With r²SCAN, we obtain for Ni2CoGe (I4/mmm) a real part ε_1 of the complex permittivity for 633 nm light of -9.6 and an ε″(633 nm) of 26. Calculations on LaNiIn2 (Cmcm) with r²SCAN yield a real part ε_1 of the complex permittivity for 633 nm light of -0.53 and an ε″(633 nm) of 20. Calculations on Sc3AuZn2 (P-3m1) with r²SCAN yield a real part ε_1 of the complex permittivity for 633 nm light of -0.02 and an ε″(633 nm) of 13. With r²SCAN, we obtain for TaCuGe2 (P4/nmm) a real part ε_1 of the complex permittivity for 633 nm light of 9.1 and an ε″(633 nm) of 30. Calculations on Au2TeS (Cm) with r2SCAN+rVV10 yield a real part ε_1 of the complex permittivity for 633 nm light of 7.3 and an ε″(633 nm) of 20. With r2SCAN+rVV10, we obtain for BaAg6Bi2 (P4/mmm) a real part ε_1 of the complex permittivity for 633 nm light of -1.9 and an ε″(633 nm) of 9.8. With r²SCAN, we obtain for LaRh6As4 (P-6m2) a real part ε_1 of the complex permittivity for 633 nm light of 10 and an ε″(633 nm) of 23. Calculations on La3YO (Pm-3m) with r2SCAN+rVV10 yield a real part ε_1 of the complex permittivity for 633 nm light of -16 and an ε″(633 nm) of 20.